DFT results

Compound & Space group & Case & Functional & Remark & Result \\
\hline
InGaZnO4 & P2/m & Li on Zn's site next to interstitial H, Ga and Zn ordered in rows, charge 0, C1 symmetry, atom: the defect's Li, with 1 H and 5 O as neighbours & r²SCAN & - & ωE (stiffest axis, all other atoms clamped) 530 1/cm; single-atom vibrational frequency along the axis of intermediate stiffness with all other atoms frozen 482 1/cm; lowest vibrational wavenumber from the single-atom partial Hessian (all other atoms frozen) 265 1/cm \\
amorphous Ga-Zn oxide (Ga:Zn = 5:1) & - & O atom (bonded to 2 Ga and 1 Zn; 3.56 Å from the defect) at an O vacancy holding one H (charge -1; as H on metal; the missing O was bonded to 3 Ga; nearest metals Ga at 1.3 Å, Ga at 2.0 Å, Ga at 2.4 Å, Ga at 3.0 Å and Ga at 3.5 Å) & r²SCAN & such values missed their lab check; a learned potential made the glass; metals trap two of the electrons, and in HSE06 such forms are almost never as stable as charge +1 & electric quadrupole coupling constant C_Q of the O-17 nucleus 3.66 MHz; ηQ 0.48 \\
c-[C(C(CH2)2)CHCHC(CH3)CHCH]* + O* → c-[C(C(CH2)2)CCHC(CH3)CHCH]* + OH* on Ru(10-15) & - & - & rev-vdW-DF2 & not checked against measurements & ΔrE for separately adsorbed species 0.24 eV \\
gas-phase Ni(CO)3⁺ production via e⁻ + Ni(CO)3(PF3) → Ni(CO)3⁺ + PF3 + 2e⁻ & - & - & ωB97M-V//ωB97X-D3(BJ) & not checked against measurements; far from the other functionals; the double hybrid and the other functionals disagree & Eth (thermochemical, 0 K) 8.64 eV \\
CHCC adsorbed on Rh(211) & - & - & optB88-vdW//rev-vdW-DF2 & the same calculation in rev-vdW-DF2 missed its lab check & E_form using CH4 gas and H2 gas as references 3.49 eV \\
3.12 cat.% Al + 3.12 cat.% Ga co-doped tetragonal ZrO2 (P42/nmc) with compensating O vacancies on 1.56% of O sites & - & stress-free, one quasi-random Zr30AlGaO63 cell & GGA-PBEsol & the same calculation in r2SCAN+rVV10 missed its lab check & relative energy with respect to the ferroelectric Pca2_1 phase -5.1 meV per formula unit \\
a-InGaZnO (In:Ga:Zn = 3:1:1) & - & O atom (neighbours Ga at 1.95 Å (which has 5 O), Zn at 2.00 Å (4 O), In at 2.10 Å (5 O), In at 2.35 Å (6 O)), defect-free, quenched sample 2, 1 eV broadening, energy scale calibrated to ZnO's measured peak & r²SCAN with half a core hole & such values missed their lab check; a learned potential made the glass & O K-edge absorption onset at a cross section of 0.25 Mb 532.01 eV; centre of gravity of the oxygen K-edge X-ray absorption spectrum over 528–548 eV 538.68 eV; O K-edge NEXAFS peak position (1st of 2) 534.8 eV; energy of the 2nd of 2 peaks in the O K-edge XANES 539.0 eV \\
Σ19 (331)[1-10] symmetric tilt grain boundary in diamond-cubic C & - & - & r²SCAN & not checked against measurements & grain boundary formation energy 1.837 J/m2; excess volume per unit area 0.06 Å \\